Calculated properties

PBEsol run on GeO2, (001) film, about 7 Å thick, with titanium in place of the outermost germanium finished: calculated band gap = 1.55 eV
MACE-MPA-0+D3(BJ) (machine-learned potential) run on HgSbS3 (P-1) finished: bulk modulus K = 28 GPa